DFT results

formula, symmetry, system, method, remark, result
YCuOS, P4/nmm, -, DFT (r2SCAN), -, ν of the strongest IR band 388 cm^-1; integrated IR intensity (strongest peak) 1267 km/mol; sum of infrared (IR) band intensities 2656 km/mol; highest infrared-active longitudinal optical mode frequency 601 cm^-1
Ag3Ge5P6, I-43m, -, DFT (r2SCAN), -, total (electronic + ionic) dielectric constant 18
SrV7O12, "C2/m, No. 12", -, r²SCAN+U, -, mean atomic volume 10 Å3/atom
Er(OH)2Cl, P21/m, electrons, hybrid DFT (HSE06), -, Seebeck coefficient at 600 K and a carrier concentration of 1e+18 cm⁻³ -585 uV/K; Seebeck coefficient at 600 K and a carrier concentration of 1e+19 cm⁻³ -388 uV/K; Seebeck coefficient at 600 K and a carrier concentration of 1e+20 cm⁻³ -200 uV/K; Seebeck coefficient at 600 K and a carrier concentration of 1e+21 cm⁻³ -72 uV/K
CrV2S6, "P2/c, No. 13", at T = 300 K, r²SCAN+rVV10, -, v_median of heat carriers along the axis of smallest κ 2.0 km/s; median heat-carrier lifetime in the least thermally conductive direction 39 ps
NaTm(SO4)2, "P2_1/m, No. 11", -, DFT (r2SCAN), -, Frohlich constant for electrons 7.87; Fröhlich α (holes) 11.7; averaged LO-phonon energy E_LO 50 meV
CoCr2Se3S, "Cm, No. 8", at T = 300 K, DFT (r2SCAN), -, cubic anharmonic force as a percentage of the harmonic force at classical thermal displacements 17; 4ph percentage of the scattering rate of heat-carrying modes 9; percentage contribution of tunneling to thermal conductivity 3
BiZnO2F, P4mm, holes, HSE06 + SOC, -, Seebeck coefficient at 300 K and a carrier concentration of 1e+18 cm⁻³ 606 uV/K; Seebeck coefficient at 300 K and a carrier concentration of 1e+19 cm⁻³ 408 uV/K; Seebeck coefficient at 300 K and a carrier concentration of 1e+20 cm⁻³ 210 uV/K; Seebeck coefficient at 300 K and a carrier concentration of 1e+21 cm⁻³ 45 uV/K
Ca3Ti2O7, "Cmc2_1, No. 36", CB electrons, r²SCAN + SOC, -, Seebeck coefficient at 300 K and a carrier concentration of 1e+18 cm⁻³ -582 uV/K; Seebeck coefficient at 300 K and a carrier concentration of 1e+19 cm⁻³ -384 uV/K; Seebeck coefficient at 300 K and a carrier concentration of 1e+20 cm⁻³ -192 uV/K; Seebeck coefficient at 300 K and a carrier concentration of 1e+21 cm⁻³ -38 uV/K
Zn3BeTe4, "I-42m, No. 121", -, r²SCAN+rVV10, -, root-mean-square displacement of Zn along one axis at 0 K 0.049 Å; root-mean-square displacement of Be along one axis at 0 K 0.072 Å; root-mean-square displacement of Te along one axis at 0 K 0.038 Å
MgMnF6, "R-3, No. 148", -, r²SCAN+U and HSE06, -, electronic dielectric constant 2.38; ε_ion 2.87; RI 1.54; birefringence magnitude 0.008; sub-bandgap reflectance 0.046; electronic part of the polarisability (α_el) 7.06 Å³ per formula unit
PtTiO4, "I4_1md, No. 109", -, DFT (r2SCAN), without LO-TO splitting, highest-frequency Γ mode without LO–TO splitting 772 cm^-1